{"formula": "Sr3Mg2Cu2P4", "sg": "P-3m1", "xc": "r²SCAN shifted to the HSE06 gap", "calculated blueshift of the absorption onset from the bandgap [eV]": 0.89, "optical absorption edge at 10 μm⁻¹ (direct transitions only) [eV]": 2.39, "direct-transition absorption coefficient α(589 nm) [per μm]": 2.9, "ideal solar cell efficiency η (thickness L = 0.5 μm, direct absorption) [%]": 11.6}